| Formula | Symmetry | Case | Method | Remark | Result |
|---|---|---|---|---|---|
| (110) Pd2B surface | Pnnm | slab thickness = 13.8 Å | vdW-DF | doubtful: it includes the strain energy of another functional's geometry | surface energy 1.25 J/m2 |
| (101) HfPd4Zn5 surface | P4/mmm | slab thickness = 12.1 Å | r2SCAN+SOC | doubtful: it includes the strain energy of another functional's geometry | surface energy 1.69 J/m2 |
| Rb2KTlBr4 | P2/m | neutral Rb vacancy (V_Rb) (site 2 of 2), 32-atom supercell | DFT (r2SCAN) | - | mean outward shift of the defect site's first shell of neighbours 0.126 Å; largest shift of a host atom 0.208 Å |
| Co4Ag5Cu3 | P3m1 | Fe substituting for Co (Fe_Co) (next to 9 Co and 3 Cu), Fe doping level: 25% | hybrid DFT (HSE06) | - | density of states within about 0.4 eV of the Fermi level 0.322 states/eV per atom; spin polarisation near the Fermi level -29.41 %; net spin moment of the cell 9.286 μB; largest spin moment on one atom 3.355 μB |
| Cu2Al3 | P-3m1 | Hf substituting for Cu, 1 in 12 | r2SCAN+SOC | - | density of states within about 0.4 eV of the Fermi level 0.270 states/eV per atom |
| BeSiSb2 | I-42d | - | DFT (r2SCAN) | - | calculated band gap 0.63 eV |
| (010) MnSbS2Cl surface | Pnma | slab thickness = 7.5 Å | r2SCAN+rVV10 | not the ground state | electron affinity 3.98 eV |
| (100) LaCoIrGe2 surface | I-4m2 | slab thickness = 4.1 Å | hybrid DFT (HSE06) | - | density of states within about 0.2 eV of the Fermi level 0.380 states/eV per atom |
| Au8Zn2Sn | C2/m | - | DFT-PBEsol | - | bulk modulus 134 GPa |
| GaAl2PSb2 | Cm | - | DFT (r2SCAN) | - | lattice constant a 7.257 Å; lattice constant b 12.58 Å; lattice constant c 4.197 Å |
| LaRhIn2 | Cmcm | - | hybrid DFT (HSE06) | - | density of states within about 0.2 eV of the Fermi level 0.338 states/eV per atom |
| (100) TlInF3 surface | I4/mmm | slab thickness = 8.6 Å | hybrid DFT (HSE06) | - | calculated smallest direct gap 3.934 eV |
| Co4Hf2SiGe3 | Amm2 | - | SevenNet-l3i5 (machine-learned potential) | - | bulk modulus 165 GPa |
| SrCa2Zn2Ga2 | R-3m | (11-20) surface, 11.2 Å film | DFT (r2SCAN) | - | surface energy 0.92 J/m2 |
| Au16Al7Ge | Fmmm | near pair | DFT-PBEsol | doubtful: the cells may differ in a second way, such as a distortion that only some of them made, so their differences needn't come from the stated change | interaction energy of the pair (negative for attraction) -0.095 eV |
| Gd2O3 | - | (11-20)-cut slab, roughly 7 Å in thickness, outermost Gd sites occupied by Sc | DFT-PBEsol | - | ionization energy 4.98 eV |